First-principles data

Formula, Symmetry, System, Theory, Theoretical bandgap energy [eV]
Zr2Ag, I4/mmm, "(001) slab, 6.1-Å-thick slab", DFT (PBE), 0.0